DFT results

Calculations on the (11-20) surface of CaZnGe in P63/mmc (6.4 Å film) with r2SCAN+rVV10 yield a surface energy of 1.4 J/m².
Calculations on the (001) facet of orthorhombic MgLa3Al in #63 (d_slab = 5.4 Å) with HSE12 (remark: doubtful: it includes the strain energy of another functional's geometry) yield a surface energy of 0.8 J/m².
Calculations on the (110) surface of Ca3Pd2Au in P4/mmm (4.9 Å film) with HSE (remark: doubtful: it includes the strain energy of another functional's geometry) yield a surface energy of 0.6 J/m².
With MACE-MPA-0 (machine-learned potential), we obtain for the (110) facet of tetragonal La2AsTe in #123 (d_slab = 15.6 Å) a surface energy of 0.5 J/m².
With PET-OMat-S (machine-learned potential), we obtain for the (110) facet of monoclinic Sr4Mg3Zn2 in #12 (d_slab = 12.8 Å) a surface energy of 0.5 J/m².
With vdW-DF2, we obtain for the (100) facet of tetragonal PbCdZn2Se4 in #82 (d_slab = 9.2 Å) (remark: doubtful: it includes the strain energy of another functional's geometry) a surface energy of 0.4 J/m².
With MACE-MPA-0 (machine-learned potential), we obtain for the (010) facet of orthorhombic Y2ScN3 in #71 (d_slab = 7.1 Å) a surface energy of 1.1 J/m².
With GGA-PBEsol, we obtain for the (100) facet of orthorhombic trititanium aluminide (Ti3Al) in #59 (d_slab = 9.2 Å) a surface energy of 2.1 J/m².